DFT results

crystal	symmetry	functional	polarization extinction ratio (PER) of the wire grid at 365 nm [dB]	wire-grid transmission for the passed polarisation at 365 nm [%]
WC-type ZrSe	P-6m2	Meep, on r2SCAN+rVV10	23.9	66